Relaxed structures from a DFT study of Nb on Hf's site at the coherent twin boundary through the cations on (111) in HfN (Fm-3m)

They can include metastable forms and reference structures, such as a clean host or a free molecule. Learned potentials proposed many of the starting structures, and made any amorphous part.

A guest at one site (Hf125N126Nb), relaxed in r2SCAN with forces of up to 0.10 eV/Å left:
252
Lattice="9.6 0 0 -4.8 8.3139 0 0 0 36.7369" pbc="T T T"
Nb 1.6 0.924 1.233
Hf 4.76 0.924 1.249
Hf 8.04 0.924 1.249
Hf 0.02 3.66 1.249
Hf 3.18 3.66 1.249
Hf -1.62 6.501 1.249
Hf 1.6 6.466 1.239
Hf 4.82 6.501 1.249
Hf 6.4 3.695 1.266
N 6.4 1.829 2.521
N -1.584 4.628 2.521
N 1.6 4.624 2.543
N 4.784 4.628 2.521
N 0.005 7.388 2.543
N 3.196 7.388 2.543
N -0.035 1.868 2.582
N 3.235 1.868 2.582
N -3.2 7.35 2.582
Hf 0.012 0.007 3.817
Hf 3.188 0.007 3.817
Hf 6.4 0.013 3.85
Hf 1.6 2.758 3.817
Hf -0.011 5.536 3.85
Hf 3.211 5.536 3.85
Hf 4.833 2.79 3.865
Hf 7.967 2.79 3.865
Hf 6.4 5.505 3.865
N 1.6 0.924 5.175
N 4.78 0.913 5.173
N 8.02 0.913 5.173
N 0.019 3.683 5.173
N 3.181 3.683 5.173
N 6.4 3.695 5.2
N -1.601 6.489 5.173
N 1.6 6.466 5.17
N 4.801 6.489 5.173
Hf -0.005 1.85 6.474
Hf 3.205 1.85 6.474
Hf 6.4 1.856 6.458
Hf -1.607 4.615 6.458
Hf 1.6 4.627 6.481
Hf 4.807 4.615 6.458
Hf -3.2 7.385 6.474
Hf 0.007 7.386 6.481
Hf 3.193 7.386 6.481
N 0 0 7.724
N 3.2 0 7.724
N 6.4 0.006 7.729
N 1.6 2.771 7.724
N 4.802 2.772 7.735
N 7.998 2.772 7.735
N -0.005 5.539 7.729
N 3.205 5.539 7.729
N 6.4 5.54 7.735
Hf 1.6 0.924 9.121
Hf 4.799 0.924 9.12
Hf 8.001 0.924 9.12
Hf 0 3.694 9.12
Hf 3.2 3.694 9.12
Hf 6.4 3.695 9.124
Hf -1.601 6.467 9.12
Hf 1.6 6.466 9.121
Hf 4.801 6.467 9.12
N -1.599 2.77 10.512
N 1.6 2.774 10.51
N 4.799 2.77 10.512
N -3.2 5.544 10.512
N 0.003 5.544 10.512
N 3.197 5.544 10.512
N -1.598 8.313 10.51
N 1.6 8.311 10.512
N 4.798 8.313 10.51
Hf 0 1.847 11.771
Hf 3.2 1.847 11.771
Hf 6.4 1.848 11.769
Hf -1.6 4.619 11.769
Hf 1.6 4.618 11.776
Hf 4.8 4.619 11.769
Hf -3.2 7.39 11.771
Hf 0 7.39 11.776
Hf 3.2 7.39 11.776
N 1.6 0.924 13.063
N 4.801 0.925 13.063
N 7.999 0.925 13.063
N -0.002 3.695 13.063
N 3.202 3.695 13.063
N 6.4 3.695 13.065
N -1.601 6.465 13.063
N 1.6 6.466 13.063
N 4.801 6.465 13.063
Hf 0 0 14.394
Hf 3.2 0 14.394
Hf -1.599 2.771 14.396
Hf 1.6 2.772 14.394
Hf 4.799 2.771 14.396
Hf -3.2 5.544 14.396
Hf 0.001 5.543 14.396
Hf 3.199 5.543 14.396
Hf 1.6 8.313 14.396
N 0.001 1.847 15.701
N 3.199 1.847 15.701
N 6.4 1.848 15.699
N -1.601 4.619 15.699
N 1.6 4.617 15.702
N 4.801 4.619 15.699
N -3.2 7.391 15.701
N -0.002 7.391 15.702
N 3.202 7.391 15.702
Hf 1.6 0.924 16.998
Hf 4.802 0.924 16.997
Hf 7.998 0.924 16.997
Hf -0.001 3.696 16.997
Hf 3.201 3.696 16.997
Hf 6.4 3.695 16.996
Hf -1.599 6.465 16.997
Hf 1.6 6.466 16.995
Hf 4.799 6.465 16.997
N 0 0 18.305
N 3.2 0 18.305
N -1.6 2.771 18.307
N 1.6 2.772 18.305
N 4.8 2.771 18.307
N -3.2 5.543 18.307
N 0.001 5.543 18.309
N 3.199 5.543 18.309
N 1.6 8.313 18.309
Hf 0.001 1.847 19.617
Hf 3.199 1.847 19.617
Hf 6.4 1.848 19.617
Hf -1.601 4.618 19.617
Hf 1.6 4.617 19.617
Hf 4.801 4.618 19.617
Hf -3.2 7.392 19.617
Hf -0.002 7.391 19.617
Hf 3.202 7.391 19.617
N 1.6 0.924 20.916
N 4.801 0.924 20.913
N 7.999 0.924 20.913
N -0.001 3.696 20.913
N 3.201 3.696 20.913
N 6.4 3.695 20.914
N -1.6 6.465 20.913
N 1.6 6.466 20.911
N 4.8 6.465 20.913
Hf 3.201 -0.001 22.219
Hf 9.599 -0.001 22.219
Hf -1.599 2.771 22.219
Hf 1.6 2.773 22.219
Hf 4.799 2.771 22.219
Hf -3.2 5.543 22.219
Hf 0.002 5.544 22.221
Hf 3.198 5.544 22.221
Hf 1.6 8.312 22.221
N 0.001 1.847 23.549
N 3.199 1.847 23.549
N 6.4 1.85 23.549
N -1.602 4.618 23.549
N 4.802 4.618 23.549
N -3.2 7.391 23.549
N 1.6 4.617 23.551
N -0.001 7.391 23.551
N 3.201 7.391 23.551
Hf 1.6 0.924 24.84
Hf 4.801 0.924 24.841
Hf 8 0.924 24.841
Hf 0 3.695 24.841
Hf 3.2 3.695 24.841
Hf 6.4 3.695 24.846
Hf -1.6 6.466 24.841
Hf 1.6 6.466 24.84
Hf 4.8 6.466 24.841
N 0 0 26.103
N 3.2 0 26.103
N -1.599 2.771 26.102
N 1.6 2.771 26.103
N 4.799 2.771 26.102
N -3.2 5.544 26.102
N 0.001 5.543 26.104
N 3.199 5.543 26.104
N 1.6 8.312 26.104
Hf 0 1.848 27.494
Hf 3.2 1.848 27.494
Hf 6.4 1.848 27.494
Hf -1.6 4.619 27.494
Hf 1.6 4.618 27.494
Hf 4.8 4.619 27.494
Hf -3.2 7.39 27.494
Hf -0.001 7.391 27.494
Hf 3.201 7.391 27.494
N 6.4 0.001 28.887
N 1.6 2.774 28.886
N 4.804 2.773 28.881
N 7.997 2.773 28.881
N -0.001 5.542 28.887
N 3.201 5.542 28.887
N 6.4 5.539 28.881
N -1.598 8.313 28.886
N 4.798 8.313 28.886
Hf 1.6 0.924 30.137
Hf 4.798 0.93 30.144
Hf 8.002 0.93 30.144
Hf -0.005 3.69 30.144
Hf 3.205 3.69 30.144
Hf -1.607 6.465 30.144
Hf 1.6 6.466 30.13
Hf 4.807 6.465 30.144
Hf 6.4 3.695 30.158
N 0.001 1.847 31.441
N 3.199 1.847 31.441
N 6.4 1.834 31.432
N -1.588 4.626 31.432
N 1.6 4.626 31.433
N 4.788 4.626 31.432
N -3.2 7.391 31.441
N 0.006 7.387 31.433
N 3.194 7.387 31.433
Hf 0.003 0.002 32.768
Hf 3.197 0.002 32.768
Hf 6.4 0.005 32.773
Hf 1.6 2.768 32.768
Hf 4.813 2.779 32.765
Hf 7.987 2.779 32.765
Hf -0.005 5.54 32.773
Hf 3.205 5.54 32.773
Hf 6.4 5.528 32.765
N 1.6 0.924 34.077
N 4.785 0.929 34.076
N 8.015 0.929 34.076
N 0.003 3.679 34.076
N 3.197 3.679 34.076
N 6.4 3.695 34.087
N -1.612 6.477 34.076
N 1.6 6.466 34.053
N 4.812 6.477 34.076
Hf 1.6 4.639 35.349
Hf 0.018 7.38 35.349
Hf 3.182 7.38 35.349
Hf 0.016 1.838 35.394
Hf 3.184 1.838 35.394
Hf 6.4 1.841 35.362
Hf -1.594 4.622 35.362
Hf 4.794 4.622 35.362
Hf -3.2 7.408 35.394
N 1.6 2.819 36.643
N -1.558 8.29 36.643
N 4.758 8.29 36.643
N 6.4 0.012 36.691
N 4.805 2.774 36.679
N 7.995 2.774 36.679
N -0.011 5.536 36.691
N 3.211 5.536 36.691
N 6.4 5.537 36.679
